Computed values

r²SCAN gives InCoF6 (space group R-3) (remark: doubtful: the run may have ended in a false, metastable or unconverged electronic or spin state) a N(E) within ~0.2 eV of EF of 0.658 states/eV per atom and a spin polarization near the Fermi level of -100 %.
r²SCAN predicts that Ti6LiZn2Sn3 (space group C2/m) has a formation energy from the elements of -0.3 eV/atom.